[TM] SrH2PbO2Br2 (space group Cm), (010) surface, 4.0 Å film: valence band maximum below the vacuum level = 5.75 eV